Within ωB97M-V//r²SCAN+rVV10, B2H6 adsorbed on amorphous SiO2 with 4.1 OH per nm² (1.45 nm² cell) (remark: not checked against measurements; one patch of a glass that a learned potential made; the slab has a lower form) is found to have a molecular E_ads, negative for exothermic adsorption of -0.41 eV.